DFT results

| Crystal | Space group | Case | Functional | Remark | Result |
|---|---|---|---|---|---|
| Sc8Ni2Rh | C2/m | - | r2SCAN | - | energy of formation -0.4 eV per atom |
| CdZnGe2As4 | I-4 | bands: hse06, direction: fastest, kelvin: 300, field: 100, length: 50, height: 0.2 | ensemble Monte Carlo (on r2SCAN's valleys corrected by HSE06, with an input set by hand) | with an input chosen by hand | mean velocity of electrons over their first 50 nm at 100 kV/cm 4.53 10⁷ cm/s; electron mobility along the field by Monte Carlo 24000 cm²/(V s) |